Calculated properties

When ordered Na₀.₅Li₀.₅O (Cm, No. 8) is calculated with RPA@r2SCAN (remark: doubtful: the cell and its end members may not have kept one structure), the enthalpy of mixing ΔH_mix from the C2/m end members LiO and NaO is 6.235 meV per atom.